Simulation summary

revTPSS gives Fe$_3$Pd (Immm) a density of states within about 0.2 eV of the Fermi energy of 0.747 states/eV per atom, a Fermi-surface average of v$_F$ of 3.542 10⁵ m/s, a near-E$_F$ spin polarization of -63.21 % and a maximum local spin moment of 2.746 μ_B. DFT-PBEsol predicts that tantalum disulfide (TaS$_2$) (Pa-3) has a density of states within about 0.4 eV of the Fermi energy of 0.869 states/eV per atom. DFT-PBEsol predicts that Sc$_2$Y$_2$GaN$_5$ (R-3m) has a ΔH$_f$ of -1.51 eV atom⁻¹. DFT-PBEsol gives Ni8PdAuSn2 (P-1) (at 7.5 GPa) a volume per atom of 12.3 Å^3/atom.